First-principles data

ordered In0.25Al0.75P0.5Sb0.25As0.25 (Cm, monoclinic), biaxially strained by +2% in the (100) plane by DFT (r2SCAN) => hole conductivity effective mass (directional harmonic mean) 0.246 m0, strain energy Es 9.265 meV/atom, half-trace of the in-plane stress tensor (compression negative) 2.966 GPa
Mg3PN3 (P63/mmc), on the lattice of Mg3BN3 by PET-OMat-S (machine-learned potential) => K0 114 GPa